Calculated properties

| crystal | case | functional | remark | baseline mean ICOHP per surviving Mo–Mo back bond, prior to modification, surface Mo that goes on to bond 1 added Cl [eV] | bond-averaged ICOHP for intact back bonds from surface Mo with 1 added Cl to neighboring Mo, after modification [eV] |
|---|---|---|---|---|---|
| Cl-adsorbed Mo(100) (θ = 2.5 Cl/nm², initially adsorbate-free surface) | surface unit cell of 0.79 nm² | r2SCAN+rVV10 | from a provisional projection; r2SCAN+rVV10's magnetism here may be an artefact | -2.18 | -1.93 |